DFT results

With PBEsol on r2SCAN+rVV10 geometries, we obtain for a short-circuited Rh(110)/wurtzite AlN(0001)/Rh(110) capacitor (t_FE = 8 cation layers, Rh (FCC) strained to match the FE, single domain, abrupt metal/FE interfaces) (remark: the same calculation in r2SCAN+rVV10 missed its lab check; includes any change in the interface's bonding) an electron barrier with polarization pointing away from the electrode minus that with it pointing toward the electrode of 0.94 eV.

Calculations on the gas-phase dissociation ZrCl4(OH2) → ZrCl3(OH2) + Cl with B2GP-PLYP-D3(BJ)//ωB97X-D3(BJ) (remark: not checked against measurements) yield a dissociation energy at 0 K of 4.81 eV.

With HSE06 on r2SCAN+rVV10 geometries, we obtain for wurtzite-type GaN with boron substituted on 4.17% of the cation sites (film orientation (0001), -3% biaxial strain, Ga₄₆B₂N₄₈ simulation cell, one quasi-random structure) (remark: this method missed its lab check) a calculated bandgap (counting any defect levels) of 3.47 eV.

With transition-state theory on HSE06-D3(BJ)//r2SCAN+rVV10, we obtain for the etch step (*Si)2(*SiCl)Si• + HBr(g) → (*Si)2(*SiCl)SiBr + H(g) (the dangling bond taking Br from HBr) on Si(100)-(2×1), with one Cl on each dimer atom (1.18 nm² cell) (remark: this method missed its lab check on barriers; semilocal DFT tends to lower or remove radicals' barriers) a log10 of the reaction rate per free site (s⁻¹) from the gas at 1 Torr and 25 °C of -0.9, a log10 of the reaction rate per free site (s⁻¹) from the gas at 1 Torr and 250 °C of 1.2, a log10 of the reaction rate per free site (s⁻¹) from the gas at 1 Torr and 600 °C of 2.5, a log10 of the unimolecular rate constant in s⁻¹ at 25 °C, adsorbed state to transition state of 3.5, a log10 of the unimolecular rate constant in s⁻¹ at 250 °C, adsorbed state to transition state of 7.6 and a log10 of the unimolecular rate constant in s⁻¹ at 600 °C, adsorbed state to transition state of 9.9.

With LC-ωPBE-D3(BJ)/SMD//B3LYP-D4, we obtain for aq. HO₂⁻ oxidation of Ga(OH)₂(H₂O)-PH₂ (Ga-P bond, cluster model for GaP) (pathway other than the lowest located, oxidation via two or more elementary steps, 3 additional waters treated explicitly, 1 molar etchant) (remark: this method missed its lab check; the metal has fewer neighbors than in many solids, so may react far more easily than its film; the metal may hold too few waters; ωB97M-V's barriers on metals are below measured ones) a Gibbs free energy barrier at 25 °C (largest rise from the reactants or any preceding minimum) of 122.4 kJ/mol.

With transition-state theory on optB88-vdW//r2SCAN+rVV10, we obtain for the reaction O-H* + Hf(MeCp)2Me(OMe) → O-Hf(MeCp)2Me* + MeOH (Hf(MeCp)2Me(OMe) = methoxo(methyl)bis(methylcyclopentadienyl)hafnium) at a full inhibitor layer of (dimethylamino)trimethylsilane (bound by SiMe3(NMe2) + H* → SiC3H9* + C2H7N; 2.8 per nm²), less one molecule per cell, on amorphous SiO₂ with 4.1×10¹⁴ OH/cm² (cell footprint 1.45 nm², gas pressure set to 10 Pa) (remark: not checked against measurements; one patch of a glass that a learned potential made; the separated products may be too high; the slab has a lower form; with estimated vibrations) an Arrhenius activation energy for desorption of the gaseous product at 250 °C of 0.58 eV and a log10 of the rate coefficient for desorption of the gaseous product in s⁻¹ at 250 °C of 11.2.

With detailed balance with unit sticking on r2SCAN+rVV10//rev-vdW-DF2, we obtain for the HCOOH/Cu(111) adsorption system (remark: the same calculation in rev-vdW-DF2 missed its lab check on binding energies) a log10(k_des/s⁻¹) at 200 °C of 9.8, a log10(k_des/s⁻¹) at 300 °C of 10.8 and a log10(k_des/s⁻¹) at 400 °C of 11.5.

With r2SCAN+rVV10, we obtain for one Ca atom on ideal, vacancy-free freestanding monolayer graphene (adsorbed state, 72-atom supercell of the sheet) a work function of the atom-bearing side of 3.39 eV.